Simulation summary

## Cd2HgSeTe2 (space group Cm)
Stillinger-Weber (force field) results
volume: 31.7 Å³/atom

## In1 Ta3 (space group Pm-3n, cubic)
optB88-vdW results
volume: 18.8 Å³/atom

## Ag6 Al2 Ga4 S3 Se9 (space group P1, triclinic)
GGA-PBEsol results
volume: 23.2 Å³/atom

## PtAgGa2 (space group Pmc21)
optPBE-vdW results
volume: 17.6 Å³/atom

## Y2Sc4InGaC2 (space group I4/mmm)
vdW-DF2 results
volume: 21.0 Å³/atom

## Se1 Si2 Te1 Zr2 (space group P4mm, tetragonal)
GGA-PBEsol results
volume: 19.5 Å³/atom

## Co3 Ge1 Sc1 U1 (space group P63mc, hexagonal)
AM05 results
volume: 13.7 Å³/atom

## In1 N1 Ti3 (space group R-3m, rhombohedral)
r²SCAN results
volume: 14.7 Å³/atom